First-principles data

* RbSi$_{2}$N$_{2}$I$_{3}$ [Pmmn]: r²SCAN (remark: doubtful: it includes the strain energy of another functional's geometry) enthalpy of formation -0.31 eV per atom
* HfNb2N3 [P-6m2]: MS2 DOS near E$_{F}$ (about ±0.4 eV) 0.271 states/eV per atom
* LiC$_{2}$O$_{2}$ [C2/m]: r²SCAN computed band gap E$_{g}$ 2.57 eV
* ordered Mg$_{0.25}$Zn$_{0.75}$S$_{0.5}$Te$_{0.5}$ [R3m]: r²SCAN V/N 24.9 A^3/atom
* MnCo$_{4}$Ga$_{3}$ [R-3m], -3.6% biaxial strain parallel to (0001), zero out-of-plane strain: HSE (remark: doubtful: the run may have ended in a false, metastable or unconverged electronic or spin state) net spin moment 1.15 μB/atom
* Al$_{3}$NPAs [P3m1]: GGA-PBEsol bulk modulus B$_{0}$ 94 GPa
* Sc2AlF9 [P-3m1], -0.8% biaxial strain in the (0001) plane: PET-MAD-S 1.6 (machine-learned potential) E(ε) − E(0) 0.642 meV per atom, average in-plane stress (σ$_{xx}$ + σ$_{yy}$)/2 (tensile > 0) -0.891 GPa
* TiRhAl [P63/mmc]: MACE-MPA-0 (machine-learned potential) elastic constant C$_{44}$ 17.19 GPa, Poisson's ratio (Voigt–Reuss–Hill average) 0.383, longitudinal sound velocity v$_{l}$ (polycrystalline) 5.648 km/s, v$_{t}$ (polycrystal) 2.462 km/s, elastic Debye temperature θ$_{D}$ 336.7 K
* Ag4I3Br [I-42m]: GFN1-xTB (tight binding) hole effective mass (harmonic mean over directions) 0.746 m_0, Hill shear modulus 8.37 GPa, VRH Young's modulus 23.49 GPa, elastic constant C$_{11}$ 47.56 GPa, elastic constant C$_{12}$ 36.94 GPa
* Mg$_{2}$NiO$_{3}$ [Immm]: r²SCAN enthalpy of formation -2.38 eV per atom
* Pt$_{4}$S$_{2}$SeOTe$_{4}$ [Cm]: HSE12 (remark: doubtful: it includes the strain energy of another functional's geometry) mixing enthalpy with respect to P3m1 Pt$_{2}$SSeTe$_{2}$ and P3m1 Pt$_{2}$SOTe$_{2}$ 9.701 meV per atom
* Zn$_{2}$PtAg [P4/mmm]: r2SCAN-L enthalpy of formation -0.30 eV per atom
* beta-Al$_{2}$TiO$_{5}$: GGA-PBEsol enthalpy of formation -3.13 eV per atom [observed: formation enthalpy = -2607.1 kJ/mol, or -3.3776 eV/atom (rhomb, 298 K)]
* BaPt4Zn [F-43m]: PET-OMat-S (machine-learned potential) enthalpy of formation -0.41 eV per atom
* LaSc$_{2}$Ga$_{3}$ [P4/mmm]: vdW-DF-cx DOS near E$_{F}$ (about ±0.4 eV) 0.619 states/eV per atom
* TlSe-type In$_{0.5}$Ga$_{0.5}$Te, under 4 GPa: vdW-DF3-opt1 (remark: without LO-TO splitting) highest-frequency Γ mode without LO–TO splitting 227 cm⁻¹